At the r2SCAN+rVV10 level, initially bare Ag(111), after adsorbing 27.8 O per nm² (0.86 nm² cell) (remark: a rebuilt layer, which a real surface needn't reach; the slab may be too thin) shows a number of broken back bonds in the cell of 89.